Formula & Symmetry & System & Functional & Remark & Ionization potential [eV] \\
\hline
RbAsF6 & R-3 & (11-20) surface, 11.4 Å film & r²SCAN & - & 9.9 \\
MnZnTe2 & R3m & (11-20) surface, 4.3 Å film & PBE & not the ground state & 4.7 \\
Zr₄CP₄ (1 0 0) & I4/mmm, no. 139 & 4.6 Å film & PBEsol & - & 4.3 \\
ordered AlAs₀.₅Sb₀.₅ (112̄0) & P3m1, no. 156 & 6.3 Å film & HSE06@PBE & - & 5.4 \\
ordered W₀.₅Mo₀.₅O₃ & Pmc2₁, no. 26 & two-dimensional structure, 2 layers & HSE06@PBE & doubtful & 10.0 \\
MoSSe & P6₃mc, no. 186 & two-dimensional structure, 3 layers & r²SCAN & doubtful & 6.0 \\
In₃PAs₂ (1 0 0) & Imm2, no. 44 & 4.3 Å film & PBE & - & 5.1 \\
lanthanum lutetium oxide (1 0 0) & P2₁/m, no. 11 & 11.9 Å film & PBE0@PBE & - & 7.0 \\
Zn2PI & R3m & (11-20) surface, 4.0 Å film & HSE06@PBE & - & 6.4 \\
PtGeO₃ (0 1 0) & Cc, no. 9 & 17.6 Å film & RPBE & - & 5.6 \\
HfVO₄ (1 1 0) & I4₁md, no. 109 & 4.7 Å film & r²SCAN & - & 5.2 \\
RbInTe2 & I4/mcm & (101) surface, 8.5 Å film & PBEsol & - & 4.6 \\
Janus SnSSe & P3m1, no. 156 & two-dimensional structure, 1 layer & HSE06@PBE & doubtful & 6.4 \\
titanium orthosilicate (0 1 0) & Cmmm, no. 65 & 15.7 Å film & r²SCAN & - & 7.8 \\
InNbP₂Br₂ & Pm, no. 6 & two-dimensional structure, 1 layer & LDA & - & 6.0 \\
Cs2SnBr2I4 & Imm2 & (110) surface, 20.6 Å film & RPBE & - & 5.7 \\